{"formula": "trigonal Ga3PAsSb", "sg": "#156", "xc": "r2SCAN+rVV10", "electronic density of states near the Fermi level (within about 0.4 eV) [states/eV per atom]": 0.027}
{"formula": "rhombohedral TaNbW5Mo intermetallic", "sg": "#160", "xc": "optB88-vdW", "electronic density of states near the Fermi level (within about 0.4 eV) [states/eV per atom]": 0.456}
{"formula": "tetragonal AgCu intermetallic", "sg": "#129", "case": "cadmium substituting for copper, dopant: Cd, 25%", "xc": "DFT (LDA)", "electronic density of states near the Fermi level (within about 0.4 eV) [states/eV per atom]": 0.270}
{"formula": "ordered Sn0.5Ge0.5Te2", "case": "sheet", "xc": "WC", "electronic density of states near the Fermi level (within about 0.4 eV) [states/eV per atom]": 0.653}
{"formula": "L12 Pt3Cd", "case": "indium substituting for cadmium, substituted fraction x = 1/8", "xc": "DFT-PBE", "electronic density of states near the Fermi level (within about 0.4 eV) [states/eV per atom]": 0.800}
{"formula": "tetragonal potassium copper selenide (KCu4Se3)", "sg": "#123", "case": "cesium substituting for potassium, substituted fraction x = 1/4", "xc": "DFT-PBEsol", "electronic density of states near the Fermi level (within about 0.4 eV) [states/eV per atom]": 0.469}
{"formula": "orthorhombic ordered Zr0.5Ti0.5Si2", "sg": "#38", "case": "arsenic substituting for silicon (site 4 of 4), substituted fraction x = 1/20", "xc": "DFT-r2SCAN", "electronic density of states near the Fermi level (within about 0.4 eV) [states/eV per atom]": 0.293}
{"formula": "CdPbSe2", "sg": "P4/mmm", "xc": "DFT (LDA)", "electronic density of states near the Fermi level (within about 0.4 eV) [states/eV per atom]": 0.177}